First-principles data

B1 zinc monoxide by PBE+U → relative energy vs. the wurtzite polymorph 138.9 meV/atom
B1 cadmium monosulfide by r²SCAN → relative energy vs. the wurtzite polymorph 82.21 meV/atom
ZnTe in R3m by PBEsol → relative energy vs. the wurtzite polymorph -4.95 meV/atom
CdSe (cadmium(II) selenide) in No. 194 by revPBE+D3(BJ) (remark: doubtful: it includes the strain energy of another functional's geometry) → relative energy vs. the wurtzite polymorph 4.55 meV/atom
zinc-blende beryllium monoxide by TPSS → relative energy vs. the wurtzite polymorph 6.43 meV/atom
SiC (carborundum) in No. 194 by PET-MAD-S 1.6 (machine-learned potential) → relative energy vs. the wurtzite polymorph 876.5 meV/atom